Within r2SCAN, Mg$_{3}$Ta$_{2}$Mo$_{2}$Si$_{2}$N$_{10}$ [P$\bar{3}$m1] is found to have a highest magnetic moment on any atom of 0.28 μB, a saturation magnetic polarisation J$_{s}$ of 0.00 T, an absolute spin polarisation at the Fermi level of 0.00 % and a min(E$_{non}$-FM) − E$_{FM}$ of -32 meV per magnetic atom.
MnGa$_{14}$SiAs$_{16}$ [Cm] was studied in r2SCAN, where its highest magnetic moment on any atom equals 4.09 μB, its saturation magnetic polarisation J$_{s}$ equals 0.00 T and its min(E$_{non}$-FM) − E$_{FM}$ equals -2 meV per magnetic atom.
Ni2Po [P-3m1] was studied in r2SCAN, where its highest magnetic moment on any atom equals 0.72 μB, its saturation magnetic polarisation J$_{s}$ equals 0.01 T, its absolute spin polarisation at the Fermi level equals 11 % and its min(E$_{non}$-FM) − E$_{FM}$ equals -7.6 meV per magnetic atom.
Fe$_{2}$Co$_{3}$Ga [P$\bar{3}$m1] was studied in r2SCAN, where its highest magnetic moment on any atom equals 3.04 μB, its saturation magnetic polarisation J$_{s}$ equals 1.70 T, its absolute spin polarisation at the Fermi level equals 68 % and its min(E$_{non}$-FM) − E$_{FM}$ equals 108 meV per magnetic atom.
Within r2SCAN, Na$_{7}$Pr$_{16}$InAlRu$_{7}$O$_{48}$ [P$\bar{1}$] (remark: 4f moments left out; the magnetic order is undecided) is found to have a highest magnetic moment on any atom of 1.59 μB, a saturation magnetic polarisation J$_{s}$ of 0.03 T and a min(E$_{non}$-FM) − E$_{FM}$ of -9 meV per magnetic atom.
CoPtGe$_{2}$ [Pmn2$_{1}$] was studied in r2SCAN, where its highest magnetic moment on any atom equals 0.82 μB, its saturation magnetic polarisation J$_{s}$ equals 0.00 T, its absolute spin polarisation at the Fermi level equals 0.00 % and its min(E$_{non}$-FM) − E$_{FM}$ equals -19 meV per magnetic atom.
Ba$_{4}$NiO$_{5}$ [I4/m] was studied in r2SCAN, where its highest magnetic moment on any atom equals 1.64 μB, its saturation magnetic polarisation J$_{s}$ equals 0.00 T and its min(E$_{non}$-FM) − E$_{FM}$ equals -17 meV per magnetic atom.
Within r2SCAN, Ca$_{15}$Eu(O$_{2}$)$_{16}$ [Cm] (remark: the magnetic order is undecided) is found to have a highest magnetic moment on any atom of 6.66 μB, a saturation magnetic polarisation J$_{s}$ of 0.14 T and a min(E$_{non}$-FM) − E$_{FM}$ of 0.0 meV per magnetic atom.